Computed values

atomic S on the Si-terminated C54-TiSi2(111) surface (axes a < b < c, 1.5 S atoms/nm², most stable site) was studied in rev-vdW-DF2 (remark: the clean surface is partly reconstructed), where its vibrational frequency of S in the fixed host (lowest of three modes) equals 169 cm⁻¹, its vibrational frequency of S in the fixed host (middle of three modes) equals 223 cm⁻¹ and its vibrational frequency of S in the fixed host (highest of three modes) equals 341 cm⁻¹.